DFT results

4H-SiC, Au-for-Si substitution (Au_Si), 4H polytype, charge -1, spin 1, on the hexagonal site of Si, about Cs symmetry, nucleus: Si with 4 C at 1.83 to 1.89 Å, 3.16 Å from the atom with the most spin, mean of 2 alike by r2SCAN on HSE06 geometries (remark: the ground state is unsure; the isotropic part lacks core polarization) => isotropic ²⁹Si hyperfine coupling a 9.01 MHz, axial ²⁹Si hyperfine coupling b (A∥ = a + 2b) 0.23 MHz